{"compound": "Al7BN8", "space_group": "Cm", "system": "C atom occupying a N lattice site, ordered alloy, Wyckoff position 2a, neighbors: 1 B + 3 Al, mean distance 1.83 Å", "method": "HSE", "remark": "a further charge may be stable; not checked against measurements", "highest stable defect charge state [e]": 5}
{"compound": "ordered AlSb0.125As0.875", "space_group": "F-43m", "system": "Ta atom occupying an Al lattice site, ordered alloy, 16e site, 4 As neighbours at a mean 2.48 Å", "method": "HSE", "remark": "a charge may not be stable", "highest stable defect charge state [e]": 2}